Simulation summary

formula; system; theory; remark; energy relative to the wurtzite phase [meV per formula unit]
layered hexagonal AlN co-doped with 4.17 cat% Be and 4.17 cat% Si, held flat; stress-free, one quasi-random Al44Be2Si2N48 cell; PBEsol; not checked against measurements; 205.2
zinc and germanium co-doped AlN, rocksalt phase, at 4.17% and 4.17% of the cation sites, respectively; stress-free, one quasi-random Al44Zn2Ge2N48 cell; HSE06 on r2SCAN+rVV10 geometries; the same calculation in r2SCAN+rVV10 missed its lab check; 361.2
calcium and tin co-doped GaN, rocksalt phase, at 25% and 25% of the cation sites, respectively; stress-free, one quasi-random Ga24Ca12Sn12N48 cell; r2SCAN; the same calculation in r2SCAN+rVV10 missed its lab check; 288.6
layered hexagonal (held flat) Al0.75Sc0.25N with Zn on 2.08% of the cation sites and Zr on 2.08% of the cation sites; stress-free, one quasi-random Al34Sc12ZrZnN48 cell; PBEsol; not checked against measurements; 74.7
calcium and niobium co-doped GaN, rocksalt phase, at 8.33% and 4.17% of the cation sites, respectively; stress-free, one quasi-random Ga42Ca4Nb2N48 cell; PBEsol; the same calculation in r2SCAN+rVV10 missed its lab check; 647.3
ZB AlN containing 25% magnesium and 12.5% vanadium (cation basis); stress-free, one quasi-random Al30Mg12V6N48 cell; LDA; not checked against measurements; 59.4
zinc blende GaN with Ca on 33.3% of the cation sites and Nb on 16.7% of the cation sites; stress-free, one quasi-random Ga24Ca16Nb8N48 cell; LDA; not checked against measurements; 52.6